{"formula": "Pt(111) (clean surface)", "case": "O atom (in C4O4W; bonded to C; one of 4 alike) of the adsorbed product of the step W(CO)5* → W(CO)4* + CO* (earlier: W(CO)6 dissociates at its bond to CO), adsorption density 0.94 nm⁻²", "xc": "r²SCAN ΔSCF on r²SCAN+rVV10 geometries", "remark": "its lab check passed, but had no case like this; the program warned about the relaxation's electronic state; the product may have lower forms", "core-level O 1s binding energy (from the Fermi level, calibrated to one measured line) [eV]": 531.61}
{"formula": "hexagonal lanthanum oxide", "case": "Sb substitutional on La, μ_tot(q = +1) = 1 μB, μ_tot(q = 0) = 0 μB", "xc": "r2SCAN meta-GGA", "remark": "one charge is never the lowest (negative U); this method missed its lab check", "transition level above valence band (+1/0) [eV]": 1.16, "transition level below conduction band (+1/0) [eV]": 3.07}
{"formula": "wurtzite gallium nitride", "sg": "No. 186", "case": "F–Cd complex (F_N–Cd_Ga), lowest-energy configuration for each charge state", "xc": "r2SCAN meta-GGA", "remark": "one charge would lose its carrier to a band; not checked against measurements", "transition level above valence band (+1/-1) [eV]": 2.47, "pressure coefficient of the transition level's height above the valence band (+1/-1) [meV/GPa]": -1, "pressure coefficient of the transition level's depth below the conduction band (+1/-1) [meV/GPa]": 37}
{"formula": "α-cristobalite SiO2(101) with 4.9 single silanols per nm²", "case": "band of the O-H stretch of weakly hydrogen-bonded OH bonded to Si (2 modes per cell) at the reacting site after the step O-MoCl4* + SiH4 → O-MoHCl3* + SiH3Cl (earlier: MoCl5 binds at O-H and loses Cl as HCl), 1.6 nm² cell", "xc": "r²SCAN+rVV10", "remark": "such values missed their lab check in r2SCAN+rVV10; noisy force constants; the product may have lower forms", "harmonic wavenumber (intensity-weighted mean) [cm-1]": 3740, "harmonic wavenumber with D in place of H [cm-1]": 2725}
{"formula": "post-reaction complex of the gas-phase protolysis YCl3 + HI → YCl2I + HCl", "case": "2S+1 = 1", "xc": "ωB97X-D3(BJ)", "Y-Cl distance (bond that the reaction breaks) [Å]": 2.76, "Y-Cl Mayer bond order (bond that the reaction breaks)": 0.39, "H-I distance (bond that the reaction breaks) [Å]": 2.57, "H-I Mayer bond order (bond that the reaction breaks)": 0.11, "Y-I distance (bond that the reaction forms) [Å]": 2.82, "Y-I Mayer bond order (bond that the reaction forms)": 0.88}
{"formula": "silicon-I", "case": "S–Au complex (S_Si–Au_Si), charge 0, spin 1/2, about Cs symmetry, nucleus: Si with 4 Si at 2.36 to 2.37 Å, 3.8 Å from the atom with the most spin, mean of 2 alike", "xc": "DD-PBE0 on HSE06 geometries", "net spin on the atom (in its Voronoi cell) [electrons]": 0.045}
{"formula": "wurtzite zinc oxide", "sg": "No. 186", "case": "Rh substitutional on Zn, lowest-energy configuration for each charge state", "xc": "r2SCAN meta-GGA", "remark": "not checked against measurements", "transition level above valence band (+2/+1) [eV]": 0.12, "pressure coefficient of the transition level's height above the valence band (+2/+1) [meV/GPa]": -13, "pressure coefficient of the transition level's depth below the conduction band (+2/+1) [meV/GPa]": 23}
{"formula": "InSb (110) surface, otherwise clean", "case": "reaction C2H5* → C2H5(g) (desorption of a radical) at a surface In atom, next to an unterminated Sb atom, 1.80 nm² supercell", "xc": "HSE06-D3(BJ)//r²SCAN+rVV10", "remark": "not checked against measurements", "desorption energy [eV]": 1.09}
{"formula": "quartz-type germanium dioxide", "case": "Si–F complex (Si_Ge–F_O), charge 0, spin 1/2, about C1 symmetry, nucleus: O with 2 Ge at 1.73 to 1.78 Å, 1.78 Å from the atom with the most spin", "xc": "HSE06 hybrid DFT", "remark": "this charge is never the stable one", "isotropic ¹⁷O hyperfine coupling a [MHz]": -90.3, "axial ¹⁷O hyperfine coupling b (A∥ = a + 2b) [MHz]": -14.9, "quadrupole coupling eQVzz/h of ¹⁷O [MHz]": -7.43, "field-gradient asymmetry η": 0.48, "net spin on the atom (in its Voronoi cell) [electrons]": 0.091, "net s spin on the atom (in its PAW sphere) [electrons]": 0.010}
{"formula": "monoclinic ZrO2", "sg": "P21/c", "case": "N on O's site next to Nb on Zr's site, charge +1, spin 1/2, on the O site with 3 Zr at a mean 2.09 Å, about C1 symmetry, nucleus: Zr with 6 O at 2.03 to 2.27 Å and 1 N at 2.25 Å, 2.25 Å from the atom with the most spin", "xc": "r²SCAN on HSE06 geometries", "remark": "hardly checked against measurements for such a metal; this charge is never the stable one; the isotropic part lacks core polarization; in a test radical the isotropic part was over 25% off the all-electron value", "axial ⁹¹Zr hyperfine coupling b (A∥ = a + 2b) [MHz]": 0.52}
{"formula": "InAlP2:Si (P-4m2, [Si] = 3.4×10²⁰ cm⁻³, 3.12% of In sites)", "case": "chemically ordered alloy, periodic neutral impurities, r2SCAN lattice of the undoped host, spin-orbit coupling neglected", "xc": "TASK on r²SCAN geometries", "remark": "not checked against measurements; the band is ill-defined at some k-points; the sampled k-points may miss some valleys", "Fermi level above the conduction band edge [eV]": 0.029}
{"formula": "interstitial O near the interface of Al2SiO5 on GaN(0001)", "case": "0.0 Å into the amorphous Al2SiO5 from interface 2, the N face, (000-1), of GaN against Al2SiO5, bonded to 1 Al + 3 Ga at charge +2, bonded to 1 Ga + 2 Si at charge -2", "xc": "HISS", "remark": "one site in one model; the same calculation in HSE06 missed its lab check", "effective correlation energy U (charge -1) [eV]": -0.69}